First-principles data

## AlH$_3$/Cu(111) adsorption system
RPBE//rev-vdW-DF2 results
remark: the same calculation in rev-vdW-DF2 missed its lab check; some starts fell apart, so it may be short-lived
adsorption energy (negative if bound): -1.20 eV
formation energy (against Al(s) and H2(g)): 0.10 eV

## Ni(dmap)2 adsorbed on Ni/Si-terminated NiSi(111), dmap: 1-dimethylamino-2-propoxide
optB88-vdW//rev-vdW-DF2 results
remark: the same calculation in rev-vdW-DF2 missed its lab check; some starts fell apart, so it may be short-lived
adsorption energy (negative if bound): -2.79 eV
formation energy (against Ni(s), CH4(g), H2O(g), NH3(g) and H2(g)): 6.77 eV

## clean beta-phase Si$_3$N$_4$(10-10) substrate after HCl adsorption, non-dissociative adsorption, θ = 0.76 nm⁻²
RPBE-D3//r2SCAN+rVV10 results
remark: not checked against measurements; at best metastable, as a reacted form is lower in r2SCAN+rVV10
adsorption energy (negative if bound): -0.57 eV

## α-quartz SiO$_2$(0001) (9.7 geminal silanols per nm²) with adsorbed NO, non-dissociative adsorption, θ = 0.70 nm⁻²
RPBE-D3//r2SCAN+rVV10 results
remark: the same calculation in r2SCAN+rVV10 missed its lab check
adsorption energy (negative if bound): -0.13 eV

## HCN/Ru(0001) adsorption system
RPBE//rev-vdW-DF2 results
remark: the same calculation in rev-vdW-DF2 missed its lab check
adsorption energy (negative if bound): -1.21 eV
formation energy (against CH4(g), NH3(g) and H2(g)): 1.99 eV

## 2,4-pentanedione (enol tautomer) on bare Ir(111), non-dissociative adsorption, θ = 0.98 nm⁻²
vdW-DF2 results
remark: the same calculation in r2SCAN+rVV10 missed its lab check
adsorption energy (negative if bound): -0.35 eV

## dicobalt hexacarbonyl tert-butylacetylene adsorbed on bare anatase TiO2(101), non-dissociative adsorption, θ = 0.52 nm⁻²
ωB97M-V//r2SCAN+rVV10 results
remark: not checked against measurements
adsorption energy (negative if bound): -1.31 eV

## Al(N(CH$_3$)$_2$)2F(ads) on aluminum/iridium-terminated IrAl(110)
RPBE//rev-vdW-DF2 results
remark: the same calculation in rev-vdW-DF2 missed its lab check
adsorption energy (negative if bound): -1.42 eV
formation energy (against Al(s), CH4(g), NH3(g), HF(g) and H2(g)): 1.56 eV

## amorphous Al$_2$O$_3$ with 7.2 F per nm², with adsorbed B$_2$H$_6$, non-dissociative adsorption, θ = 0.90 nm⁻²
RPBE-D3//r2SCAN+rVV10 results
remark: not checked against measurements; one small patch, and a learned potential made the glass; the surface is metastable, as it has a lower form
adsorption energy (negative if bound): -0.49 eV

## CO$_2$ on Si(110) terminated by one H atom per surface Si atom, non-dissociative adsorption, θ = 0.80 nm⁻²
RPBE-D3//r2SCAN+rVV10 results
remark: not checked against measurements
adsorption energy (negative if bound): -0.13 eV

## PH$_3$ adsorbed on H-terminated Ge(100)-(2×1) with one H per dimer atom, non-dissociative adsorption, θ = 0.78 nm⁻²
ωB97M-V//r2SCAN+rVV10 results
remark: not checked against measurements
adsorption energy (negative if bound): -0.31 eV

## AlH$_3$* on Al-terminated Al$_3$Ta(110)
optB88-vdW//rev-vdW-DF2 results
remark: the same calculation in rev-vdW-DF2 missed its lab check
adsorption energy (negative if bound): -2.09 eV
formation energy (against Al(s) and H2(g)): -0.88 eV

## RhCp(CO)2 adsorbed on Rh(111) precovered with 3.8 NH per nm², cell cross-section 1.57 nm^2
RPBE//rev-vdW-DF2 results
remark: the same calculation in rev-vdW-DF2 missed its lab check on clean surfaces
adsorption energy (negative if bound): -0.95 eV

## adsorbed SiH$_3$CH$_3$ on Si/Ti-terminated Ti$_5$Si$_3$(0001)
r2SCAN+rVV10//rev-vdW-DF2 results
remark: the same calculation in rev-vdW-DF2 missed its lab check; run without spin, with rev-vdW-DF2's change with spin added; the program warned about an electronic state
adsorption energy (negative if bound): -2.66 eV
formation energy (against CH4(g), SiH4(g) and H2(g)): -2.40 eV

## N2 adsorbed on Mo(110) precovered with 12.5 NH per nm², 1.12 nm² cell
RPBE//rev-vdW-DF2 results
remark: the same calculation in rev-vdW-DF2 missed its lab check on clean surfaces
adsorption energy (negative if bound): 0.01 eV
change in adsorption energy from the clean surface (positive if weaker): 0.78 eV

## Mo(C6H6)2 adsorbed on Si0.5Ge0.5(100)-(2×1), with one H on each dimer atom, coverage 0.82 per nm², intact
RPBE-D3//r2SCAN+rVV10 results
remark: not checked against measurements; the gap nearly closes, so it's sensitive to the cell and method; one random arrangement of the alloy
adsorption energy (negative if bound): -0.57 eV